amorphous SiO$_2$ bearing 4.1 OH groups per square nanometer, Si atom (in ClSi; bonded to Cl, and to 3 O of the surface) of the adsorbed product of the step O-H* + (O)2SiCl2* → (O)3SiCl* + HCl (earlier: SiCl4 binds at O-H and loses Cl as HCl, then the grafted group loses Cl as HCl to another O-H), adsorption density 0.69 nm⁻²; PBEsol ΔSCF on r2SCAN+rVV10 geometries (remark: not checked against measurements; one small patch, and a learned potential made the glass; the surface is metastable, as it has a lower form; the product may have lower forms); shift in Si 2p3/2 core ionisation energy relative to silicon attached to 4 Cl in SiCl$_4$ gas: -1.06 eV
hydroxyl-terminated α-Al$_2$O$_3$(0001) at a bridging OH coverage of 15.3 nm⁻², Si atom (in C2H7OSi; bonded to O and 2 C, and to O of the surface) of the adsorbed product of the step O-SiMe2(NMe2)* + H2O → O-SiMe2(OH)* + HNMe2 (earlier: SiMe2(NMe2)2 binds at O-H and loses NMe2 as HNMe2), adsorption density 0.73 nm⁻²; PBEsol ΔSCF on r2SCAN+rVV10 geometries (remark: not checked against measurements; the product may have lower forms); Si 2p3/2 binding energy shift with respect to Si bound to 2 N and 2 C in gas-phase bis(dimethylamino)dimethylsilane: -0.54 eV
bare RuAl(110) surface, Si atom (bonded to 3 C and Cl) of intact adsorbed SiMe3Cl, adsorption density 1.00 nm⁻²; RPBE ΔSCF on r2SCAN+rVV10 geometries (remark: not checked against measurements; at best metastable, as a reacted form is lower; the hole is probably overscreened in this small cell); Si 2p3/2 CLS (reference: Si bonded to 3 C and Cl in gaseous SiMe3Cl, adsorbate-free surface WF added): -0.85 eV
InGaZnO$_4$ (amorphous, bare surface), Si atom (in H2ISi; bonded to 2 H and I, and to O of the surface) of reacted SiH2I2 (split into H2ISi (on O) and I (on Zn)), adsorption density 0.86 nm⁻²; r2SCAN ΔSCF on r2SCAN+rVV10 geometries (remark: not checked against measurements; one small patch, and a learned potential made the glass; other products may be lower); Si 2p3/2 XPS chemical shift vs. Si bonded to 2 H and 2 I in SiH$_2$I$_2$ vapor: -0.69 eV; silicon 2p3/2 binding-energy shift due to initial-state effects, relative to Si bonded to 2 H and 2 I in an isolated SiH$_2$I$_2$ molecule: -0.08 eV; Si 2p3/2 final-state shift with respect to Si bonded to 2 H and 2 I in the free SiH$_2$I$_2$ molecule: -0.61 eV
amorphous HfO$_2$ bearing 6.7 OH groups per square nanometer, Si atom (bonded to H and 3 C) of intact adsorbed SiHMe3, adsorption density 0.84 nm⁻²; PBEsol ΔSCF on r2SCAN+rVV10 geometries (remark: not checked against measurements; one small patch, and a learned potential made the glass); core-level Si 2p3/2 binding-energy shift (relative to Si bonded to H and 3 C in gaseous SiHMe3): -0.67 eV
Si$_3$N$_4$(0001) (β phase, NH$_2$: 6.0 nm⁻², NH: 6.0 nm⁻²), Si atom (in Cl5Si2; bonded to 3 Cl and Si) of the adsorbed product of the step N-H* + Si2Cl6 → N-Si(SiCl3)Cl2* + HCl (SiCl3 = trichlorosilyl), adsorption density 0.67 nm⁻²; PBEsol ΔSCF on r2SCAN+rVV10 geometries (remark: not checked against measurements; the product may have lower forms); Si 2p3/2 core-electron binding energy shift (ΔCEBE) relative to Si bound to 3 Cl and Si in an isolated Si$_2$Cl$_6$ molecule: -1.78 eV
bare Si(100) in the p(2×2) buckled-dimer reconstruction, Si atom (bonded to 3 Cl and Si) of intact adsorbed Si2Cl6, adsorption density 0.85 nm⁻²; r2SCAN ΔSCF on r2SCAN+rVV10 geometries (remark: not checked against measurements; at best metastable, as a reacted form is lower; less sure, as electrons probably drifted into a level that the hole pulls down); Si 2p3/2 core-electron binding energy shift (ΔCEBE) relative to Si bound to 3 Cl and Si in an isolated Si$_2$Cl$_6$ molecule: -2.08 eV; final-state contribution to the Si 2p3/2 core-level shift relative to Si bonded to 3 Cl and Si in gas-phase Si$_2$Cl$_6$: -1.65 eV
Ru(0001), with a quarter layer of O in hcp hollows (2×2), Si atom (bonded to N and 3 C) of intact adsorbed SiMe3(NMe2), coverage 0.99 per nm²; PBEsol ΔSCF on r2SCAN+rVV10 geometries (remark: not checked against measurements; the hole is probably overscreened in this small cell); core-level Si 2p3/2 binding-energy shift (relative to Si bonded to N and 3 C in gaseous SiMe3(NMe2), after adding the adsorbate-free surface's work function): 0.04 eV
clean C54-TiSi$_2$(001), Si atom (in H7NSi3; bonded to 3 H and N, and to Ti of the surface) of reacted trisilylamine (split into H8NSi3 (on Si and Ti) and H (on Si and Ti)), adsorption density 0.64 nm⁻²; RPBE ΔSCF on r2SCAN+rVV10 geometries (remark: not checked against measurements; the thin slab distorts; the surface is metastable, as it has a lower form; other products may be lower); Si 2p3/2 binding energy shift relative to Si bonded to 3 H and N in gas-phase SiH$_3$(NSi$_2$H$_6$), with the work function of the adsorbate-free surface added: -2.17 eV